{"compound": "TaMo6", "space_group": "R-3m", "system": "-2% biaxial strain in the (0001) plane", "method": "MACE-MPA-0 (machine-learned potential)", "strain energy per atom [meV per atom]": 15.94, "mean in-plane stress σ∥ (positive = tensile) [GPa]": -8.339}